DFT results

At the GGA-PBEsol level, the NiCsBr3 (11-20) surface (space group P63/mmc) (7.4 Å film) shows an ionization energy of 5.11 eV. At the HLE16 level, a thin film exposing the (001) face of CaO2 (about 14 Å thick, with Sr for the outermost Ca) shows an ionization energy of 4.44 eV. According to GGA-PBEsol, the (100) surface of Pb6S5Te (space group C2/m) (10.4 Å film) has an ionization energy of 4.10 eV. According to GGA-PBEsol, the ordered Cd0.6Hg0.4S0.2Te0.8 (010) surface (space group P1) (6.7 Å film) has an ionization energy of 5.21 eV. At the rSCAN level, a nanosheet of BiSbSTe2 (space group Cm) (1 layer) (remark: doubtful) shows an ionization energy of 5.30 eV. At the r²SCAN+D4 level, the (100) surface of BaMgO2 (space group P4/nmm) (9.8 Å film) shows an ionization energy of 4.15 eV. At the PBEsol+D3(BJ) level, the ordered NaCl0.8Br0.2 (010) surface (space group C2/m) (8.0 Å film) shows an ionization energy of 6.18 eV. According to HSE, the GaCd2AgSe4 (010) surface (space group Cm) (4.2 Å film) has an ionization energy of 6.23 eV. At the HSE level, the (010) surface of CsPdTe (space group C2/m) (4.6 Å film) shows an ionization energy of 3.78 eV. According to GGA-PBEsol, the (11-20) surface of InGa4P2Sb3 (space group R3m) (6.3 Å film) has an ionization energy of 4.87 eV. At the r²SCAN level, the ordered GeS0.5Te0.5 (010) surface (space group P21/m) (4.0 Å film) shows an ionization energy of 4.80 eV. According to HSE06+D3, a sheet of Zr3S5Te (space group P31m) (2 layers) has an ionization energy of 6.45 eV. According to r²SCAN+D3(BJ), a nanosheet of Sn2ZrSe6 (space group R-3) (1 layer) has an ionization energy of 6.43 eV. At the GGA-PBEsol level, a thin film exposing the (010) face of AuYSrSe3 (about 8 Å thick (on the ordered crystal's own axes), with S for the outermost Se) shows an ionization energy of 5.54 eV. According to r²SCAN, the ThLi2K2S4 (010) surface (space group C2/m) (8.2 Å film) has an ionization energy of 4.47 eV. At the r²SCAN level, the (010) surface of Cs2Tl3Cl5 (space group C2/m) (6.8 Å film) shows an ionization energy of 4.98 eV. According to GGA-PBEsol, the Hg2CdS3 (010) surface (space group Cc) (18.6 Å film) has an ionization energy of 5.58 eV. At the LAK level, the HgMg2S3 (010) surface (space group Fdd2) (18.2 Å film) shows an ionization energy of 6.58 eV. According to BEEF-vdW, the ordered RbMg0.5Cd0.5F3 (110) surface (space group Fm-3m) (11.9 Å film) has an ionization energy of 7.16 eV. According to GGA-PBEsol, the In2SrBa2As4 (010) surface (space group C2/m) (6.5 Å film) has an ionization energy of 3.30 eV. According to GGA-PBEsol, the (10-10) surface of SrNiO3 (space group P63mc) (13.9 Å film) has an ionization energy of 4.14 eV. At the WC level, the (100) surface of RbNaS (space group P4/nmm) (11.6 Å film) shows an ionization energy of 3.66 eV. According to r²SCAN, the (11-20) surface of RbK3Na2As2 (space group P3m1) (5.3 Å film) has an ionization energy of 2.23 eV. At the r²SCAN level, the ordered Mg0.25Zn0.75S (010) surface (space group Cm) (5.8 Å film) shows an ionization energy of 6.43 eV. At the WC level, the (010) surface of SiGe (space group Cm) (7.9 Å film, hydrogen-capped) shows an ionization energy of 4.45 eV. According to HSE, the In4HgAs4Se (11-20) surface (space group R3m) (8.6 Å film) has an ionization energy of 5.49 eV. According to HSE, the (010) surface of K2CuNbSe4 (space group Fddd) (6.7 Å film) has an ionization energy of 5.10 eV. When AlAs (F-43m) is measured, the ionisation energy is 6 eV. At the TPSS level, the AlAs (110) surface (12.1 Å film) shows an ionization energy of 5.41 eV. According to r²SCAN, the Zn2PAt (110) surface (space group I-42d) (8.5 Å film) has an ionization energy of 5.86 eV. At the HISS level, the BiNiO4 (110) surface (space group I41md) (9.5 Å film) (remark: doubtful: this k-mesh is coarse for a metal) shows an ionization energy of 8.51 eV. According to GGA-PBEsol, the NbYN2O (010) surface (space group Pmc21) (12.3 Å film) has an ionization energy of 5.27 eV. At the HSE level, a sheet of SnGeS2Se2 (space group P21/m) (1 layer) (remark: doubtful) shows an ionization energy of 6.71 eV.